- substitutional I at the Mo site 5.0 Å below the Si-terminated (112) surface of tetragonal MoSi2: rev-vdW-DF2 (remark: this method missed its lab check on pure metals; metastable, as a structure with a displaced host atom lies lower) reaction energy for substituting I for Mo, consuming HI(g) and yielding ½ H2(g) and Mo(s) 7.28 eV
- Ag substituting for one Co atom at a depth of 4.1 Å in Al/Co-terminated CoAl(110): BEEF-vdW on rescaled rev-vdW-DF2 geometries (remark: the same calculation in rev-vdW-DF2 missed its lab check on pure metals) formation energy of substitutional Ag on the Co site, referenced to solid Ag and ferromagnetic solid Co 2.16 eV